one adsorbed Pt atom on an Au(100) substrate by r2SCAN+rVV10 => energy change on exchange with a surface atom -0.438 eV
adsorbed Mo monomer on compressively strained Al(111) (3%, biaxial) by r2SCAN+rVV10 (remark: the adatom is metastable, as it's lower once it enters or rearranges the surface; functionals disagree on its spin) => energy change on exchange with a surface atom -2.941 eV
a single Hf adatom on Mo(211) by r2SCAN+rVV10 (remark: the slab's magnetism may be an artefact) => energy change on exchange with a surface atom -0.130 eV
one adsorbed Cr atom on an Fe(100) substrate by RPBE (remark: functionals disagree on its spin) => energy change on exchange with a surface atom -0.303 eV